Computed values

crystal; case; functional; remark; result
180°-rotated ZnCl2 homobilayer of CdI2 type in the AbC AcB stacking; stacking listed bottom to top, anions in uppercase; HSE06 on r2SCAN+rVV10 geometries; not checked against measurements; "valence band edge position E_V relative to E_vac above the slab (at 0.22 of the path from Γ to M) -8.752 eV; wavefunction weight on layer 1 from the bottom at the valence band edge E_v 48 %; wavefunction weight on layer 2 from the bottom at the valence band edge E_v 52 %; CBM energy at the Γ point referenced to the top-surface vacuum level -2.720 eV; proportion of the conduction-band-edge state localised in layer 1 from the bottom 50 %; proportion of the conduction-band-edge state localised in layer 2 from the bottom 50 %"
bilayer of GaSe-type Ga2SSe (S-Ga-Ga-Se from the bottom) on HfS2 in AbC BaaB stacking; site letters run upward, cations lowercase and anions uppercase, layers constrained to equal in-plane lattice constants; rev-vdW-DF2; not checked against measurements; "valence-band maximum (VBM) vs. vacuum above the slab -6.030 eV; conduction band edge with respect to the vacuum level above the slab -5.092 eV"
an SnS-type monolayer of SnSiSSe (Si and Se above, Sn and S below); relaxed from a polar start; PBEsol with spin-orbit coupling; "not checked against measurements; another form is lower than the polar one"; "VBM vs. top-side vacuum level at fractional position 0.80 along Γ–X, counted from Γ -4.559 eV; CBM energy at 0.81 of the distance from Γ to Y, referenced to the top-surface vacuum level -4.040 eV"
bilayer of GaSe-type Ga2SSe (Se-Ga-Ga-S from the bottom) on SnS2 in AbC BccB stacking; site letters run upward, cations lowercase and anions uppercase, layers constrained to equal in-plane lattice constants; optB86b-vdW; not checked against measurements; "valence-band maximum (VBM) vs. vacuum above the slab -6.226 eV; conduction band edge with respect to the vacuum level above the slab -5.583 eV"
bilayer of GaSe-type GaInS2 (S-In-Ga-S from the bottom) on PtSe2 in AbC AbbA stacking; site letters run upward, cations lowercase and anions uppercase, layers constrained to equal in-plane lattice constants; DFT (LDA); not checked against measurements; "valence-band maximum (VBM) vs. vacuum above the slab -5.183 eV; conduction band edge with respect to the vacuum level above the slab -4.188 eV"
PtSe2-supported ZrSSe layer (S-Zr-Se bottom to top) in AbC BcA registry; site letters run upward, cations lowercase and anions uppercase, layers constrained to equal in-plane lattice constants; HSE06 on r2SCAN+rVV10 geometries; not checked against measurements; "valence band edge E_v at the zone centre relative to the vacuum above the top surface -6.221 eV; wavefunction weight on layer 1 from the bottom at the valence band edge E_v 97 %; wavefunction weight on layer 2 from the bottom at the valence band edge E_v 3 %; CBM energy at the M point referenced to the top-surface vacuum level -5.048 eV; proportion of the conduction-band-edge state localised in layer 1 from the bottom 1 %; proportion of the conduction-band-edge state localised in layer 2 from the bottom 99 %"
HfS2-supported PtSSe layer (S-Pt-Se upward) in AbC AcB registry; site letters run upward, cations lowercase and anions uppercase, layers constrained to equal in-plane lattice constants; DFT (LDA); not checked against measurements; "valence-band maximum (VBM) vs. vacuum above the slab -5.514 eV; conduction band edge with respect to the vacuum level above the slab -4.830 eV"
6-layer stack of BN in Ab Bc Ca Ab Ca Bc stacking; stacking listed bottom to top, anions in uppercase; HSE06 on r2SCAN+rVV10 geometries; not checked against measurements; "valence-band maximum (VBM) at K vs. vacuum above the slab -6.506 eV; wavefunction weight on layer 1 from the bottom at the valence band edge E_v 100 %; wavefunction weight on layer 2 from the bottom at the valence band edge E_v 0.00 %; wavefunction weight on layer 3 from the bottom at the valence band edge E_v 0.00 %; wavefunction weight on layer 4 from the bottom at the valence band edge E_v 0.00 %; wavefunction weight on layer 5 from the bottom at the valence band edge E_v 0.00 %"
bilayer of GaSe-type GaInS2 (S-In-Ga-S from the bottom) on GaSe-type GaInS2 (S-Ga-In-S from the bottom) in AbbA CbbC stacking; stacking listed bottom to top, anions in uppercase; HSE06 on r2SCAN+rVV10 geometries; not checked against measurements; "VBM relative to the vacuum level above (at 0.21 of the way from Γ to K) -6.407 eV; wavefunction weight on layer 1 from the bottom at the valence band edge E_v 50 %; wavefunction weight on layer 2 from the bottom at the valence band edge E_v 50 %; CBM energy at the Γ point referenced to the top-surface vacuum level -3.928 eV; proportion of the conduction-band-edge state localised in layer 1 from the bottom 50 %; proportion of the conduction-band-edge state localised in layer 2 from the bottom 50 %"